{"compound": "monoclinic Tb4As2Se3", "space_group": "Cm", "method": "r²SCAN+rVV10", "remark": "4f moments left out", "net magnetization [μ_B/atom]": 0.00}
{"compound": "B3AsP2", "space_group": "Cc", "method": "HSE06+D3", "net magnetization [μ_B/atom]": 0.00}